At the r²SCAN level, Ga6Al2P7As [P3m1] shows a V/N of 20.6 Å3/atom. At the PBEsol level, ErTlSe2 [R-3m] (remark: doubtful) shows a near-Fermi-level density of states (DOS, window half-width ≈ 0.2 eV) of 0.939 states/eV per atom and a spin polarization ratio near the Fermi energy of -74.91 %. According to rev-vdW-DF2, Mg4S2SeTe [P3m1] (-3% biaxial strain in the (0001) plane) has a calculated band-gap energy of 1.03 eV. According to LAK, Ga4Eu [No. 139] (+4.5% biaxial strain in the (001) plane) (remark: doubtful) has a near-Fermi-level density of states (DOS, window half-width ≈ 0.2 eV) of 0.366 states/eV per atom and a spin polarization ratio near the Fermi energy of 22.25 %. According to PBEsol, Cs4Ge3S3 [Fmm2] (at 0.5 GPa) has a V/N of 34.3 Å3/atom. According to r²SCAN, Al6PAs2Sb3 [No. 156] (remark: without LO-TO splitting) has a maximum zone-center phonon frequency (no LO-TO splitting) of 431 cm^-1. At the rVV10 level, ZrTaTe4 [No. 10] shows a V/N of 29.6 Å3/atom. At the MACE-MPA-0+D3(BJ) (machine-learned potential) level, HfPtSe4 [P2/m] (+1% uniaxial strain along [001]) shows a V/N of 22.8 Å3/atom.